amorphous HfO2 with 6.7 OH per 100 Å² of surface, reaction O-H* + HfCl4 → O-HfCl3* + HCl at a full inhibitor layer of 1,3-dimethylimidazol-2-ylidene (bound by IMe + H* → C5H9N2*; 0.8 per nm²), simulation cell cross-section 1.19 nm²; rev-vdW-DF2//r²SCAN+rVV10 (remark: not checked against measurements; one patch of a glass that a learned potential made); reaction energy (from the separated reactants to the separated products) -1.10 eV
amorphous MoO3 with 4.1 OH per nm² (a model of molybdenum's native oxide), reaction O-H* + Ru(EtCp)2 → O-Ru(EtCp)* + EtCpH (Ru(EtCp)2 = bis(ethylcyclopentadienyl)ruthenium) at a full inhibitor layer of aniline (bound by aniline + OH* → C6H6N* + H2O; 2.7 per nm²), 1.46 nm² cell, gas at 10 Pa; transition-state theory on rev-vdW-DF2//r²SCAN+rVV10 (remark: not checked against measurements; a higher saddle may lie on the way; a surface atom is drawn up, over an unknown barrier; no saddle was found; one patch of a glass that a learned potential made; the products lie above the transition state; with estimated vibrations); log10 of the net rate per site in s⁻¹, ignoring competing reactions (150 °C) -15.2; log10 of the net rate per site in s⁻¹, ignoring competing reactions (250 °C) -11.4; log10 of the net rate per site in s⁻¹, ignoring competing reactions (350 °C) -8.9
pristine Ru(0001), tricarbonyl(trimethylenemethane)ruthenium adsorbed on a full inhibitor layer of benzoic acid (bound by PhCOOH → C7H5O2* + ½ H2; 1.9 per nm²), simulation cell cross-section 1.57 nm²; r²SCAN+rVV10; shortest distance from the molecule's C to an inhibitor's H 2.48 Å; net Bader charge of the adsorbed molecule -0.01 e
clean TiN(100), reaction EtI → C2H4I* + H* (by C-H scission, with the H going to the surface's N; EtI = iodoethane), 1.16 nm² supercell, gas pressure 10 Pa; transition-state theory on optB88-vdW//r²SCAN+rVV10 (remark: r2SCAN+rVV10 missed its lab check on sticking probabilities; a lower path may exist; with estimated vibrations); log10 of the rate constant of the reaction from the adsorbed state in s⁻¹ (250 °C) 2.1
pristine W(110), reaction HfI4 → HfI3* + I* at a full inhibitor layer of aniline (bound by aniline → C6H6N* + ½ H2; 2.7 per nm²), simulation cell cross-section 1.48 nm²; optB88-vdW//r²SCAN+rVV10 (remark: not checked against measurements; a higher saddle may lie on the way); transition-state energy (relative to the separated reactants) -0.77 eV; activation barrier (from the adsorbed state) 0.27 eV; shift of the transition-state energy by the inhibitor (inhibited less uninhibited surface, each at its best site) 3.70 eV
methyl-terminated amorphous SiO2 with residual OH (2.8 Si-CH3 and 1.4 OH per nm²), a model of SiOCH, reaction O-H* + Co(iPr-amd)2 → O-Co(iPr-amd)* + HiPr-amd (Co(iPr-amd)2 = bis(N,N'-diisopropylacetamidinato)cobalt) at a full inhibitor layer of (dimethylamino)trimethylsilane (bound by SiMe3(NMe2) + H* → SiC3H9* + C2H7N; 0.7 per nm²), 1.45 nm² supercell, gas pressure 10 Pa; transition-state theory on optB88-vdW//r²SCAN+rVV10 (remark: not checked against measurements; its electronic state is in doubt; one patch of a glass that a learned potential made; the slab may have a lower form; with estimated vibrations); Arrhenius activation energy of desorption of the gaseous product (250 °C) 1.33 eV; log10 of the rate constant of desorption of the gaseous product in s⁻¹ (250 °C) 6.7
bare noncrystalline Al2O3, reaction Ru(dmbd)(CO)3 → Ru(dmbd)(CO)2* + CO (Ru(dmbd)(CO)3 = tricarbonyl(2,3-dimethylbutadiene)ruthenium), 1.11 nm² supercell, gas pressure 10 Pa; transition-state theory on r²SCAN+rVV10 (remark: one patch of a glass that a learned potential made); Arrhenius activation energy of desorption of the gaseous product (250 °C) 0.28 eV; log10 of the prefactor of desorption of the gaseous product in s⁻¹ (250 °C) 15.6; log10 of the rate constant of desorption of the gaseous product in s⁻¹ (250 °C) 12.9
pristine Cu(111), bis(ethylbenzene)molybdenum adsorbed, simulation cell cross-section 1.48 nm²; r²SCAN+rVV10 (remark: a structure isn't fully relaxed; crowded by its periodic images; the adsorbed molecule is an ion); molecular adsorption energy (negative if bound) -1.61 eV
amorphous Si3N4 with surface densities of 4.3 NH2 and 4.3 NH per nm², bis(hexafluoroacetylacetonato)copper adsorbed, 2.33 nm² supercell, gas pressure 10 Pa; transition-state theory on r²SCAN+rVV10 (remark: not checked against measurements; a lower, reacted state exists; one patch of a glass that a learned potential made; the slab has a lower form); log10 of the equilibrium fractional coverage by the intact molecule, ignoring reactions (250 °C) -0.1
amorphous TiO2 with 4.1 OH per 100 Å² of surface, Mo(C6H6)2 adsorbed, simulation cell cross-section 1.46 nm²; transition-state theory on r²SCAN+rVV10 (remark: not checked against measurements; a structure isn't fully relaxed; an electron probably moves on adsorption; one patch of a glass that a learned potential made; the adsorbed molecule is an ion); Arrhenius activation energy of molecular desorption (250 °C) 1.17 eV; log10 of the prefactor of molecular desorption in s⁻¹ (250 °C) 16.5; log10 of the rate constant of molecular desorption in s⁻¹ (150 °C) 2.6; log10 of the rate constant of molecular desorption in s⁻¹ (250 °C) 5.3; log10 of the rate constant of molecular desorption in s⁻¹ (350 °C) 7.1; log10 of the rate constant of molecular desorption in s⁻¹ (450 °C) 8.3
amorphous Ta2O5 with 4.7 OH per 100 Å² of surface, reaction MoCp2H2 → MoH(C5H5)2* + H* (MoCp2H2 = bis(cyclopentadienyl)dihydridomolybdenum), simulation cell cross-section 1.27 nm²; r²SCAN+rVV10 (remark: one patch of a glass that a learned potential made; the slab has a lower form); Mo-O distance at the transition state (a bond that the reaction forms) 2.54 Å; H-Ta distance at the transition state (a bond that the reaction forms) 1.79 Å; Mo-H distance at the transition state (a bond that the reaction breaks) 2.34 Å; lower bound on the transition state's imaginary frequency 267 cm-1
bare C54 TiSi2(001) surface, MoCl5 adsorbed on a full inhibitor layer of ethanol (bound by EtOH → C2H5O* + H*; 5.1 per nm²), simulation cell cross-section 1.57 nm²; r²SCAN+rVV10 (remark: the adsorbed precursor is ionized, so this holds only at about one per cell; the slab has a lower form); shortest distance from the molecule's Cl to an inhibitor's H 2.63 Å; height of the precursor's Mo above the undisturbed layer's top heavy atom 2.3 Å; net Bader charge of the adsorbed molecule -0.78 e
H-terminated Si0.5Ge0.5(100)-(2×1) (one H per dimer atom), Si3H8 adsorbed, simulation cell cross-section 1.22 nm²; transition-state theory on HSE06-D3(BJ)//r²SCAN+rVV10 (remark: not checked against measurements; one random arrangement of the alloy); log10 of the rate constant of molecular desorption in s⁻¹ (150 °C) 10.0; log10 of the rate constant of molecular desorption in s⁻¹ (250 °C) 11.3; log10 of the rate constant of molecular desorption in s⁻¹ (350 °C) 12.2; log10 of the rate constant of molecular desorption in s⁻¹ (450 °C) 12.8
Si(100)-(2×1), with one H on each dimer atom, carrying the product of Mo(MeCp)(CO)2(NO) → Mo(MeCp)(CO)(NO)* + CO, reaction MoH(MeCp)(CO)(NO)* + H2 → MoH2(CO)(NO)* + MeCpH, 1.18 nm² supercell, gas pressure 10 Pa; transition-state theory on r²SCAN+rVV10 (remark: not checked against measurements; a lower path may exist); Arrhenius activation energy of the reaction from the adsorbed state (250 °C) 1.46 eV; log10 of the prefactor of the reaction from the adsorbed state in s⁻¹ (250 °C) 9.1; log10 of the rate constant of the reaction from the adsorbed state in s⁻¹ (250 °C) -5.0; log10 of the forward rate per site in s⁻¹, ignoring the reverse reaction (250 °C) -11.9
hydroxyl-covered wurtzite ZnO(0001) (bridging OH coverage 5.6 nm⁻²), bis(ethylcyclopentadienyl)ruthenium adsorbed, simulation cell cross-section 1.08 nm²; transition-state theory on optB88-vdW//r²SCAN+rVV10 (remark: not checked against measurements; the polar slab has an unscreened field); Arrhenius activation energy of molecular desorption (250 °C) 1.10 eV; log10 of the rate constant of molecular desorption in s⁻¹ (150 °C) 4.6; log10 of the rate constant of molecular desorption in s⁻¹ (250 °C) 7.1; log10 of the rate constant of molecular desorption in s⁻¹ (350 °C) 8.8; log10 of the rate constant of molecular desorption in s⁻¹ (450 °C) 10.0
H-covered Ru(0001) (θ = 1 ML, fcc hollow) versus amorphous SiO2 (4.1 OH per nm²), initial uptake of bis(cyclopentadienyl)ruthenium with no inhibitor, p_precursor = 10 Pa; transition-state theory on optB88-vdW//r²SCAN+rVV10 (no better than guessing on published processes) (remark: r2SCAN+rVV10 missed its lab check on sticking probabilities; first steps on ideal surfaces, not a film's selectivity; one patch of a glass that a learned potential made; the slab has a lower form; this approach missed its lab check on selectivity; uptake on H-covered Ru may be too high); log10 of the uptake rate on H-covered Ru over that on SiO2 (150 °C) 0.5; log10 of the uptake rate on H-covered Ru over that on SiO2 (250 °C) -0.4; log10 of the uptake rate on H-covered Ru over that on SiO2 (350 °C) -1.0
Mo(110)-(2×1)-O (0.5 ML, threefold hollow sites), reaction C4H9S* → C4H9* + S* at a full inhibitor layer of butanethiol (bound by BuSH → C4H9S* + ½ H2; 5.0 per nm²), simulation cell cross-section 1.82 nm²; transition-state theory on r²SCAN+rVV10 (remark: this method missed its lab check on layers' densities and losses; the loss may only thin the layer; the product can fall back, so it assumes a further step that takes 1 s; the products may lie far above their lowest places; with estimated vibrations); log10 of the net rate per site in s⁻¹, ignoring competing reactions (150 °C) -3.3; log10 of the net rate per site in s⁻¹, ignoring competing reactions (250 °C) -2.7; log10 of the net rate per site in s⁻¹, ignoring competing reactions (350 °C) -2.3; log10 of the net rate per site in s⁻¹, ignoring competing reactions (450 °C) -2.1
hydroxylated monoclinic ZrO2(-111), with 4.5 bridging OH per nm², MoCl5 adsorbed on a full inhibitor layer of trimethoxy(propyl)silane (bound by Si(nPr)(OMe)3 + H* → SiC5H13O2* + CH4O; 2.3 per nm²), less one molecule per cell,, 1.33 nm² cell, gas at 10 Pa; transition-state theory on r²SCAN+rVV10 (remark: not checked against measurements; with estimated vibrations); log10 of the equilibrium fractional coverage by the intact molecule, ignoring reactions (400 °C) -2.5
clean TiC(100), reaction Hf(NMe2)4 → Hf(NMe2)3* + NMe2* (Hf(NMe2)4 = tetrakis(dimethylamido)hafnium), 1.21 nm² supercell, gas pressure 10 Pa; transition-state theory on r²SCAN+rVV10 (remark: this method missed its lab check on sticking probabilities; crowded by its periodic images); Arrhenius activation energy of the reaction from the adsorbed state (250 °C) 1.15 eV; log10 of the prefactor of the reaction from the adsorbed state in s⁻¹ (250 °C) 13.6; log10 of the rate constant of the reaction from the adsorbed state in s⁻¹ (250 °C) 2.5; log10 of the reverse rate constant in s⁻¹ (250 °C) 5.7; log10 of the forward rate per site in s⁻¹, ignoring the reverse reaction (250 °C) 2.5
bare Co(0001), reaction C6H17N2Si* → CH2* + C5H15N2Si* at a full inhibitor layer of bis(dimethylamino)dimethylsilane (bound by SiMe2(NMe2)2 → SiC6H17N2* + ½ H2; 0.7 per nm²), 1.47 nm² cell; r²SCAN+rVV10; Bader charge of the reacting Si atom at the transition state 2.50 e; Bader charge of the reacting C atom at the transition state -0.77 e